Simulation summary

[RPBE//rev-vdW-DF2] Cu(hfac)(cod)* → Cu(cyclo[CCH2CH2CHCHCH2CH2CH])(hfac)* + H* on the Al-terminated θ-CuAl2(001) surface with 3.8 CH3 nm⁻² preadsorbed, 1.83 nm² cell, cod: 1,5-cyclooctadiene, hfac: hexafluoroacetylacetonate (remark: the surface itself rearranges; the search may have missed a lower arrangement of the layer; the barrier may be too low, as DFT didn't follow the whole path; the clean surface was searched harder than the layer; the clean surface's value is doubtful; it binds differently on the clean surface): transition-state energy relative to that on the clean surface, both referenced to the gas phase = 0.60 eV
[RPBE//rev-vdW-DF2] the reaction CH3CH2I* → CH2CH2I* + H* on Ru(0001) precovered with 2.5 acac per nm², 1.59 nm² cell, acac: acetylacetonate (remark: the barrier may be too high, as the path starts above the reactants' lowest state; the clean surface's cell may differ in width; the clean surface's value is doubtful): transition-state energy relative to that on the clean surface, both referenced to the gas phase = 1.91 eV
[RPBE//rev-vdW-DF2] the reaction AlCl3* → AlCl2* + Cl* on Al/Ni-terminated NiAl(110) precovered with 2.4 dmap per nm², 1.64 nm² cell, dmap: 1-dimethylamino-2-propoxide (remark: the layer has a lower arrangement that the search missed; the saddle has no imaginary mode on a rigid slab; the layer rearranges into a higher form than its reference, and a lower one may exist; the clean surface's cell may differ in width): transition-state energy relative to that on the clean surface, both referenced to the gas phase = -0.77 eV
[optB88-vdW//rev-vdW-DF2] the reaction SiH3Cl* → SiH2Cl* + H* on Si-terminated Mo3Si(110) precovered with 5.9 I per nm², 1.35 nm² cell (remark: the same calculation in rev-vdW-DF2 missed its lab check on clean surfaces' barriers; the layer rearranges into a higher form than its reference, and a lower one may exist; getting through the layer probably has a higher barrier; it binds differently on the clean surface): transition-state energy relative to that on the clean surface, both referenced to the gas phase = 1.90 eV
[r²SCAN+rVV10//rev-vdW-DF2] reaction Rh(EtCp)(chd)* → Rh(EtCp)* + chd* on Rh(111) precovered with 7.6 O per nm², 1.57 nm² cell, chd: 1,3-cyclohexadiene (remark: the same calculation in rev-vdW-DF2 missed its lab check on clean surfaces' barriers; the layer has a lower arrangement that the search missed; counts from the reactant's rearranged layer; the top may be too high, as its layer is in a higher form than the reactant's; the search may have missed a lower arrangement of the layer; DFT didn't follow the whole path; the slab's lower magnetic state isn't used; it binds differently on the clean surface): transition-state energy relative to that on the clean surface, both referenced to the gas phase = -0.92 eV
[RPBE//rev-vdW-DF2] reaction Ir(C2H4)2(acac)* → Ir(CH3C(O)CC(CH3)O)(C2H4)2* + H* on Ir(111) precovered with 15.5 Zn per nm², 1.61 nm² cell, acac: acetylacetonate (remark: the barrier may be far too high, as the path may not begin at the reactant's lowest pose; it binds differently on the clean surface): transition-state energy relative to that on the clean surface, both referenced to the gas phase = 2.15 eV
[rev-vdW-DF2] the reaction SiH(CH3)3* → SiH(CH3)2* + CH3* on Mo(110) precovered with 2.3 acac per nm², 1.75 nm² cell, acac: acetylacetonate (remark: this method missed its lab check on clean surfaces' barriers; the layer has a lower arrangement that the search missed; only an estimate, as no saddle converged; the clean surface's cell may differ in width; further bonds break past the saddle): transition-state energy relative to that on the clean surface, both referenced to the gas phase = 0.50 eV
[optB88-vdW//rev-vdW-DF2] reaction Al(CH3CH(CH2)CH3)3* → Al(CH3CH(CH2)CH3)2* + CH3CH(CH2)CH3* on Al/Sc-terminated Al3Sc(111) precovered with 2.0 acac per nm², 2.03 nm² cell, acac: acetylacetonate (remark: the same calculation in rev-vdW-DF2 missed its lab check on clean surfaces' barriers; the layer rearranges into a higher form than its reference, and a lower one may exist; it binds differently on the clean surface): transition-state energy relative to that on the clean surface, both referenced to the gas phase = 0.48 eV
[RPBE//rev-vdW-DF2] *Ta(CH3)3Cl2 decomposition to *Ta(CH3)2Cl2 + *CH3 over the Al-terminated (110) facet of Al3Ta already covered by 17.2 H adatoms per nm², in-plane cell area 1.4 nm² (remark: the surface itself rearranges; the layer rearranges into a higher form than its reference, and a lower one may exist; the search may have missed a lower arrangement of the layer; may include a further rebuilding of the surface; only an estimate, as no saddle converged; DFT didn't follow the whole path; the clean surface's value is doubtful; it binds differently on the clean surface): transition-state energy relative to that on the clean surface, both referenced to the gas phase = 0.73 eV